DFT results

GLLB-SC predicts that ZnMoN2 (space group P63/mmc) has a calculated band gap of 0.50 eV.